Simulation summary

In-Ga-O in the amorphous phase (In:Ga at. ratio 2:1), 48 In atoms, defect-free, melt-quenched sample 4 by r2SCAN (remark: not checked against measurements; a learned potential made the glass) → rms deviation of per-atom initial-state In 1s shifts from their mean 0.26 eV, minimum initial-state In 1s binding energy shift relative to the mean -0.55 eV, highest initial-state In 1s binding energy minus the mean for the same atoms 0.57 eV
amorphous In-Zn oxide (In:Zn = 5:1), 60 In atoms, defect-free, quenched sample 7 by r2SCAN (remark: not checked against measurements; a learned potential made the glass) → rms deviation of per-atom initial-state In 1s shifts from their mean 0.25 eV, minimum initial-state In 1s binding energy shift relative to the mean -0.58 eV, highest initial-state In 1s binding energy minus the mean for the same atoms 0.74 eV